crystal, space group, case, functional, remark, result
"methylated amorphous SiO2 (a model of SiOCH), with 2.8 Si-CH3 and 1.4 OH per nm², carrying the product of O-H* + Ru(EtCp)2 → O-Ru(EtCp)* + EtCpH", -, "reaction Ru(EtCp)* + H2 → RuH* + EtCpH, 1.45 nm² surface unit cell", HSE06-D3(BJ)//r2SCAN+rVV10, not checked against measurements; one patch of a glass that a learned potential made; the precursor's own reaction is doubtful; the slab may have a lower form, "reaction energy to the adsorbed products, relative to the separated reactants 1.28 eV; reaction energy to the fully separated products, referenced to the separated reactants 3.05 eV; reaction energy including product desorption, relative to the separated reactants, with the surface annealed 2.93 eV; reaction energy for desorption of the gaseous product 1.77 eV"
the gas-phase ion-pair formation e⁻ + ZrCpBr3 → ZrBr3⁺ + Cp⁻ + e⁻, -, -, PBE0-D3(BJ)//ωB97X-D3(BJ), not checked against measurements, thermochemical onset at 0 K 10.10 eV
gas-phase reaction Si(OMe)3(OEt) → Si(OMe)2(OEt) + OMe, -, -, ωB97M(2)//PBE0-D3(BJ), not checked against measurements, bond dissociation enthalpy at 298 K 520.0 kJ mol⁻¹
SiI4/Si(100)-(2×1) with OH and H on opposite ends of each dimer and every OH on the same side of the row, -, "not dissociated, surface concentration 0.85E14 cm-2", rev-vdW-DF2//r2SCAN+rVV10, not checked against measurements, E_ads (negative for stable adsorption) -0.62 eV
"InGaZnO4 (amorphous, low density, 4.75 g/cm³)", -, "O atom (bonded to 2 In and 2 Ga; 3.58 Å from the defect) at an O vacancy (charge 0; the missing O was bonded to 3 In; nearest metals In at 1.9 Å, In at 2.1 Å, In at 2.4 Å, Ga at 3.3 Å and Ga at 3.6 Å)", r²SCAN, such values missed their lab check; a learned potential made the glass, ¹⁷O NMR quadrupolar coupling parameter C_Q 3.03 MHz; electric field gradient asymmetry parameter 0.46
gaseous GeH(OMe)2, -, name: hydridodimethoxogermanium, binary-encounter-Bethe (BEB) theory on Hartree-Fock orbitals with an ωB97M-V threshold, not checked against measurements, Maxwell-averaged electron ionisation rate coefficient ⟨σv⟩ at Te = 2 eV 3e-16 m³/s; Maxwell-averaged electron ionisation rate coefficient ⟨σv⟩ at Te = 3 eV 2.2e-15 m³/s; Maxwell-averaged electron ionisation rate coefficient ⟨σv⟩ at Te = 5 eV 1.4e-14 m³/s; Maxwell-averaged electron ionisation rate coefficient ⟨σv⟩ at Te = 10 eV 7.5e-14 m³/s
AlSb, F-43m, "intrinsic stacking fault on (111), n = 10×10²⁰ cm⁻³", r²SCAN, -, expansion normal to the fault plane 0.009 angstrom
bare Mo(110) surface, -, "bis(ethylcyclopentadienyl)ruthenium adsorbed on a full inhibitor layer of acetic acid (bound by AcOH → C2H3O* + O* + ½ H2; 3.9 per nm²), less one molecule per cell,, 10 Pa gas pressure, 1.54 nm² cell", transition-state theory on r2SCAN+rVV10, not checked against measurements; with estimated vibrations, "log10(θ) at adsorption-desorption equilibrium for the intact molecule, 250 °C, reactions ignored -3.6"
Si2N2O, Cmc21, "Fe on Si's site, charge 0, spin 2, about C1 symmetry, nucleus: N with 2 Si at 1.70 Å and 1 Fe at 1.88 Å, 1.88 Å from the atom with the most spin", HSE, -, ¹⁴N Fermi contact hyperfine constant 8.50 MHz; dipolar hyperfine coupling T of ¹⁴N (A∥ = A_iso + 2T) -1.23 MHz; CQ(¹⁴N) -1.48 MHz; asymmetry parameter η 0.20; spin density integrated over the atom's Voronoi cell 0.184 electrons; s-orbital spin population in the atom's PAW sphere 0.013 electrons
intrinsic-type stacking fault lying on (111) in substitutionally disordered ZB-Al0.5In0.5As, -, no solute enrichment or depletion, PBEsol on r2SCAN geometries, the same calculation in r2SCAN missed its lab check, fault energy γ 22.4 mJ/m²
Si dangling bond with two Si and one O back bonds near the interface of Si(001) with a HfO2/SiO2 stack, -, "0.6 Å into the Si from interface 1, the upper (001) face of Si against SiO2, total charge 0, reaction: Si• + NH3 → Si-NH2 + H", RPBE, "one path at one site in one model; the bonds that change differ from those named; the released atom ends up bonded, not free; may include a change elsewhere in the stack; the products have a lower arrangement; not checked against measurements", EFS relative to neutral DB + NH3(g) 0.49 eV
β-Si3N4, P63/m, "vacancy-Mg pair (v_N–Mg_Si), charge -1, on the N site with 3 Si at 1.73 Å, atom: Mg with 3 N at 1.94 to 1.95 Å, part of the defect", HSE06 ΔSCF on r2SCAN geometries, "such values missed their lab check, which had only other elements; the frozen core may make Mg's shifts 10 to 20% too large", Mg 2p core-level binding energy shift relative to substitutional Mg on the Si site in charge state -2 1.54 eV